Calculated properties

PBEsol on HSE06 geometries gives a scandium-on-titanium substitution (Sc_Ti) in anatase TiO2 (charge 0, spin 1/2, about C2v symmetry, nucleus: O with 3 Ti at 1.92 to 2.00 Å, 2.69 Å from the atom with the most spin, mean of 4 alike) (remark: a lower, rearranged state exists) an isotropic ¹⁷O HFCC of -7.26 MHz, a ¹⁷O anisotropic hfi parameter (A∥ − a)/2 of -10.6 MHz, a ¹⁷O NQCC of -1.13 MHz and a Voronoi spin population of the atom of 0.067 electrons.
RPBE gives diffusion of ruthenium atoms along the Σ9 coincidence-site-lattice symmetric tilt boundary (221)[1-10] in fcc rhodium (remark: the same calculation in r2SCAN missed its lab check) an excess energy of Ru on a substitutional site over the most favorable Ru configuration there of 0.00 eV, a relative stability of the Ru_Rh–V_Rh pair (energy above the most stable Ru state there) of 1.31 eV and a relative energy of the Ru interstitial or interstitialcy, referenced to the most stable Ru state there of 1.79 eV.